Calculated properties

- orthorhombic AgSn4 (Ccce, no. 68): HSE lowest optical phonon at the zone centre (negative if imaginary) 15.04 cm⁻¹
- rhombohedral Sc2Ti3Ir (R-3m, no. 166): SevenNet-0 (machine-learned potential) (remark: doubtful: it relaxed to a cell whose proportions differ from the given one's by over 8%) lowest optical phonon at the zone centre (negative if imaginary) 43.22 cm⁻¹